Calculated properties

Compound & Symmetry & Case & Method & Remark & Change in rigid work of separation per H atom relative to the pure crystal [eV] & Critical stress σc for rigid cleavage, estimated at the r²SCAN peak-stress opening [GPa] & Relative change in cohesive strength vs. the pure crystal (estimated at the r2SCAN peak-stress separation) [%] \\
\hline
aluminum oxide & R-3c & decohesion at a (01-12) layer of interstitial hydrogen atoms, corundum phase, H areal density 4.1 nm⁻² or 1 per in-plane primitive cell, neutral supercell, cut across a 1.35 Å interlayer spacing, O termination on both sides & r²SCAN+rVV10 on r²SCAN geometries & not checked against measurements & -1.24 & 38.0 & -14.3 \\
ruthenium & P63/mmc & decohesion at a (0001) layer of interstitial hydrogen atoms, hydrogen sheet concentration 7.9/nm², equivalent to 1 in every 2 primitive planar cells, neutral supercell, split at an interlayer distance of 2.13 Å & PBEsol on rescaled r²SCAN geometries & not checked against measurements & -0.96 & 36.8 & -12.5 \\